Calculated properties

According to ωB97M-V/SMD//B3LYP-D4, the first saddle point along the reaction coordinate for Ga–O cleavage by HF2⁻ in water (Ga2O3 modeled as a Ga(OH)F(H2O)-OGa(OH)2(H2O) cluster) (3 further explicit waters, etchant at 1 mol/L, a path on which the metal first binds the new group; at this point: Ga-F forms) has a Ga-F Wiberg bond order (forming bond) of 0.09.